BaSrFe₂O₆ (space group #123)
functional: r2SCAN+U
calculated band-gap energy: 0.00 eV